DFT results

DD-RSH-CAM predicts that In<sub>Zn</sub> in ZnO (remark: a further charge may be stable; this method missed its lab check) has a highest stable defect charge state of 1 e and a lowest stable charge state q of 0.00 e.
hybrid DFT (HSE06) gives F<sub>i</sub> in ferroelectric LiTaO<sub>3</sub> [No. 161] (remark: a lower state may be missing; the guest may have taken a host atom's site; a further charge may be stable; this method missed its lab check) a highest stable defect charge state of 3 e.
DD-RSH-CAM gives Hf<sub>In</sub> in cubic In<sub>2</sub>O<sub>3</sub> (Wyckoff position 24d, coordinated by 6 O at an average distance of 2.19 Å) (remark: a further charge may be stable; this method missed its lab check) a highest stable defect charge state of 1 e and a lowest stable charge state q of 0.00 e.
hybrid DFT (HSE06) gives interstitial C in ZrO2 [Pca21] (remark: a lower state may be missing; this method missed its lab check) a highest stable defect charge state of 4 e and a lowest stable charge state q of -2 e.